Computed values

- solid Cu(C7H12NS2)2 (C7H12NS2 has SMILES S=C([S-])N1CCCCCC1), molecular crystal, sp. gr. P21/c, Z(primitive) = 2: rev-vdW-DF2 mean r(Cu–S) 2.316 Å, shortest H···H contact between neighboring molecules 2.12 Å, smallest intermolecular S–H separation 2.84 Å, shortest S···S contact between neighboring molecules 3.59 Å, smallest intermolecular Cu–C separation 3.57 Å